cubic CdTe(100) grown on cubic InSb(100), lattice match 2 by r²SCAN+rVV10 (remark: this method missed its lab check) -> conduction offset (film less substrate) 0.66 eV
F-43m ZnTe(110) on F-43m AlSb(110) by r²SCAN+rVV10 with dielectric-dependent hybrid r²SCAN band edges (remark: this method missed its lab check) -> conduction offset (film less substrate) 0.15 eV
cubic InP(100) grown on cubic CdSe(100), lattice match 4 by r²SCAN+rVV10 with dielectric-dependent hybrid r²SCAN band edges (remark: this method missed its lab check) -> conduction offset (film less substrate) 0.03 eV
monoclinic Ga$_2$O$_3$(100) grown on cubic GaAs(110) by HSE (remark: this method missed its lab check) -> conduction offset (film less substrate) 0.42 eV; vs experiment: the interface of GaAs with Ga2O3: conduction band offset = 0.8 eV (Ga2O3's edge is the higher, MBE film, internal photoemission)
chalcopyrite CuAlTe$_2$(110) grown on zinc-blende AlSb(110) by r²SCAN+rVV10 with dielectric-dependent hybrid r²SCAN band edges (remark: this method missed its lab check) -> conduction offset (film less substrate) 0.34 eV
chalcopyrite CuAlTe$_2$(110) grown on cubic InAs(110) by HSE (remark: this method missed its lab check) -> conduction offset (film less substrate) 1.88 eV
I-42d CuAlSe2(110) on I-42d CuInS2(110), fit 2 by r²SCAN+rVV10 with dielectric-dependent hybrid r²SCAN band edges (remark: this method missed its lab check) -> conduction offset (film less substrate) 1.27 eV
cubic CdS(110) grown on cubic CdSe(110) by r²SCAN+rVV10 with HSE06 band edges (remark: this method missed its lab check) -> conduction offset (film less substrate) 0.13 eV